First-principles data

Formula & Symmetry & Theory & Result \\
\hline
tetragonal AgHg$_2$AlS$_4$ & I$\bar{4}$2m & HSE & computed band gap E$_g$ 1.57 eV \\
TiAuAl & P63/mmc & r²SCAN & elongation of the equilibrium morphology 1; flatness of the Wulff construction 1.16; weighted surface energy of the Wulff shape 1.59 J/m^2; formation energy of a 5-nanometer particle -0.348 eV per atom; Wulff crystal sphericity 0.94 \\